First-principles data

Crystal, Case, Functional, Result
the second intermediate in the aqueous oxidation of the Si-Sb bond of SiH2(OH)-SbH2 (a cluster model of antimony-doped silicon) by H2O2 with F⁻, "3 further explicit waters, etchant at 1 mol/L, its parts already together, multistep oxidation; at this point: with the bond broken and a new group on the center", ωB97M-V/SMD//B3LYP-D4, IAO atomic charge at the Si centre 1.38 e; IAO atomic charge on the departing Sb atom -0.54 e
third intermediate in the aqueous cleavage of the Si-Si bond of Si(SiH3)(OH)2-SiH3 (a cluster model of silicon) by HF2⁻, "4 further explicit waters, etchant at 1 mol/L, associative path; at this point: with the bond broken and a new group on the center", ωB97M-V/SMD//B3LYP-D4, IAO atomic charge at the Si centre 1.57 e; IAO atomic charge on the departing Si atom -0.24 e; Wiberg bond order (WBO) of the new silicon–fluorine bond 0.61
second intermediate in the aqueous cleavage of the Si-Si bond of SiH3-SiH3 (a cluster model of silicon) by NH3, "3 further explicit waters, etchant at 1 mol/L, direct path with no adduct; at this point: with the bond broken and a new group on the center", ωB97M-V/SMD//B3LYP-D4, IAO atomic charge at the Si centre 0.96 e; IAO atomic charge on the departing Si atom -0.28 e
SiF₃-Ge(SiH₃)₃ SiGe cluster at the third intermediate of aqueous F⁻ cleavage of its Si-Ge bond, "3 further explicit waters, etchant at 1 mol/L, associative path; at this point: with the bond broken and a new group on the center", ωB97M-V/SMD//B3LYP-D4, IAO atomic charge at the Si centre 2.08 e; IAO atomic charge on the departing Ge atom -0.60 e; Wiberg bond order (WBO) of the new silicon–oxygen bond 0.58
second intermediate in the aqueous cleavage of the Si-Si bond of SiH2(NH2)-SiH3 (a cluster model of silicon-rich nitride) by OH⁻, "3 further explicit waters, etchant at 1 mol/L, associative path; at this point: with the bond broken and a new group on the center", ωB97M-V/SMD//B3LYP-D4, IAO atomic charge at the Si centre 1.31 e; IAO atomic charge on the departing Si atom -0.26 e; Wiberg bond order (WBO) of the new silicon–oxygen bond 0.78
second intermediate in the aqueous cleavage of the Si-Si bond of SiF3-Si(SiH3)(GeH3)2 (a cluster model of SiGe) by HF, "3 further explicit waters, etchant at 1 mol/L, associative path; at this point: with the bond broken and a new group on the center", ωB97M-V/SMD//B3LYP-D4, IAO atomic charge at the Si centre 2.17 e; IAO atomic charge on the departing Si atom -0.39 e
the fourth intermediate in the aqueous cleavage of the Si-Si bond of SiF3-SiH2OH (a cluster model of silicon) by HF2⁻, "3 further explicit waters, etchant at 1 mol/L, associative path; at this point: with the bond broken and a new group on the center", ωB97M-V/SMD//B3LYP-D4, IAO atomic charge at the Si centre 2.01 e; IAO atomic charge on the departing Si atom 0.16 e; Wiberg bond order (WBO) of the new silicon–oxygen bond 0.40